Simulation summary

## Cs3RbF4 [Pm-3m]
r²SCAN results
mean electron mass: 0.44 electron masses